Calculations on 1T-SnS2 (+1% equibiaxial strain in (0001), other strain components zero) with PET-OMat-S+D3(BJ) (machine-learned potential) yield an E_strain of 2.167 meV atom⁻¹ and a mean in-plane normal stress in the tension-positive convention of 1.503 GPa.